r²SCAN run on Mn3Li5NaF18 [C2, #5] finished: computed band gap on the k-point mesh, which may exceed the true gap (0 if below 0.1 eV) = 3.23 eV